Calculations on Ta substituting for W in Na2WO4 (I41/amd) (1 in 4) with r2SCAN meta-GGA yield a lattice constant a of 6.446 Å, a lattice parameter c of 9.122 Å, an average distance from the impurity site to the 4 nearest atoms of 1.862 Å and a change in cell volume per atom of 1.178 %.
Calculations on a (001) slab of ScAsSe (Pnma, no. 62) (9.0-Å-thick slab) with DFT (PBEsol) yield an EA of 4.33 eV.